First-principles data

Q: What does r²SCAN+D4 give for orthorhombic LaAgSeCl2 [Cmcm]?
A: The density is 5.04 g/cm³.

Q: What does HSE06 hybrid DFT give for orthorhombic Ba2CdTe3 [Pnma]?
A: The computed band gap is 2.16 eV.

Task: estimate the PBEsol, of the electrons alone, at long wavelengths result for PbBi2S4 [R-3m].
Answer: refractive index 3.635 and birefringence 0.919

Q: What does DFT (PBEsol) give for hexagonal BaAuSb [P-6m2]?
A: The energy of formation is -0.92 eV/atom.